Q: What does BEEF-vdW give for gallium at the aluminum position in Heusler TiCu2Al (substitution level 1/8)?
A: The substitution energy is 0.29 eV.

Q: What does DFT (r2SCAN) give for orthorhombic AISe?
A: The calculated band gap is 0.52 eV.
As measured, AgInSe2 (chalcopyrite, I-42d) has a band gap of 1.24 eV.